amorphous Ta$_2$O$_5$ with 4.7 OH groups/nm², Ti atom (in C4H12N2Ti; bonded to 2 N, and to 3 O of the surface) of the adsorbed product of the step O-H* + O-Ti(NMe2)3* → (O)2Ti(NMe2)2* + HNMe2 (earlier: Ti(NMe2)4 binds at O-H and loses NMe2 as HNMe2), θ = 0.79 nm⁻² by r2SCAN+rVV10 (remark: one small patch, and a learned potential made the glass; the surface is metastable, as it has a lower form; the product may have lower forms) => shortest Ti–N bond length 1.88 Å, length of the longest titanium–nitrogen bond 1.89 Å, minimum adsorbate–substrate bond length d(Ti–O) 1.84 Å, d$_{max}$(Ti–O) to the surface 2.30 Å, height z (z = 0 at the top heavy atom of the adsorbate-free surface) -0.9 Å
clean W(110) surface, Ti atom (bonded to 4 N) of intact adsorbed Ti(NMe2)4, θ = 0.88 nm⁻² by r2SCAN+rVV10 (remark: at best metastable, as a reacted form is lower) => shortest Ti–N bond length 1.96 Å, length of the longest titanium–nitrogen bond 2.12 Å, height z (z = 0 at the top heavy atom of the adsorbate-free surface) 2.6 Å